Computed values

Compound  Symmetry  System  Functional  Remark  Result
the aqueous oxidation of the Ge-Si bond of Ge(SiH3)(OH)F-SiH3 (a cluster model of SiGe) by HO2⁻  -  3 further explicit waters, etchant at 1 mol/L, multistep oxidation  r²SCAN-D4/SMD//B3LYP-D4  this method missed its lab check; ωB97M-V's barriers for Ge and SiGe are far above those from measured etch rates  Gibbs energy barrier at 25 °C (largest rise from the reactants or any minimum reached first, even off the path) 19.3 kJ/mol; log10 of the Eyring rate per bond in s⁻¹ (25 °C, 1 mol/L of etchant) 9.4
a-HfO$_{2}$ with F coverage of 6.7 nm⁻²  -  Cl atom (bonded to Zr, and to 2 Hf of the surface) of intact adsorbed ZrCl4, surface concentration Γ = 0.84 nm⁻²  r²SCAN ΔSCF on r²SCAN+rVV10 geometries  its lab check passed, but had no case like this; one small patch, and a learned potential made the glass; the surface is metastable, as it has a lower form; a bond of the surface opens  core-level Cl 2p3/2 binding energy (from the vacuum level of the adsorbate-free surface, calibrated to one measured line) 205.01 eV
3C-carborundum  F$\bar{4}$3m  Ni$_\text{C}$ center, net charge +2, off-centre Ni in the optimised geometry, akin to an interstitial with an adjacent vacancy  r²SCAN + T-matrix  not checked against measurements; the defect's scattering is probably a little low; a charged defect's resonance can depend on the cell's size  lowest resonant phonon-scattering frequency (sharp or broad, from the scattering phase shifts) 3.6 THz
gallium monoarsenide  -  O$_\text{As}$–Si$_\text{Ga}$, defect charge 0, Cs point symmetry  r2SCAN meta-GGA  -  bond length O-Si (at the defect, 64-site cell, one k-point) 1.621 Å; net spin moment 0 μB